Q: What does r²SCAN give for the nitrogen vacancy with an added hydrogen atom near the interface of Si$_{3}$N$_{4}$ deposited on the polar faces of Al$_{0.25}$Ga$_{0.75}$N (1.2 Å on the a-Si$_{3}$N$_{4}$ side of interface 1, Al$_{0.25}$Ga$_{0.75}$N(0001) metal face) (remark: one site in one model; a metastable level in HSE06; the same calculation in HSE06 missed its lab check)?
A: The trap energy E$_{T}$ − E$_{V}$ for the +1/0 transition, with respect to the Al$_{0.25}$Ga$_{0.75}$N valence band is 1.54 eV.

Q: What does r²SCAN give for Ga on Si's site near the interface of SiO2 on the polar faces of Al0.25Ga0.75N (2.3 Å into the amorphous SiO2 from interface 1, the metal face, (0001), of Al0.25Ga0.75N against SiO2, at a site bonded to 4 O) (remark: one site in one model; one charge is only metastable; involves a charge at which the stack's own anions bond to each other; not converged with the cell's size; the same calculation in HSE06 missed its lab check)?
A: The trap energy E$_{T}$ − E$_{V}$ for the +1/-1 transition, with respect to the Al$_{0.25}$Ga$_{0.75}$N valence band is -0.16 eV.

Task: estimate the HSE06 result for an Al vacancy near the interface of Al2O3 on Al0.25Ga0.75N(0001) (6.0 Å into the Al0.25Ga0.75N from interface 1, the Ga face, (0001), of Al0.25Ga0.75N against Al2O3, at a site bonded to 4 N) (remark: one site in one model; the defect moves or rebonds away from this site; this method missed its lab check).
Answer: trap energy E$_{T}$ − E$_{V}$ for the +4/+3 transition, with respect to the Al$_{0.25}$Ga$_{0.75}$N valence band 0.16 eV, depth of the (+4/+3) level below the Al$_{0.25}$Ga$_{0.75}$N conduction band minimum 3.55 eV, E(+4/+3) − E$_{V}$, with E$_{V}$ of amorphous Al$_{2}$O$_{3}$ 0.37 eV, E$_{CBM}$(a-Al$_{2}$O$_{3}$) − ε(+4/+3) 5.07 eV, trap energy E$_{T}$ − E$_{V}$ for the +3/0 transition, with respect to the Al$_{0.25}$Ga$_{0.75}$N valence band 1.09 eV and depth of the (+3/0) level below the Al$_{0.25}$Ga$_{0.75}$N conduction band minimum 2.62 eV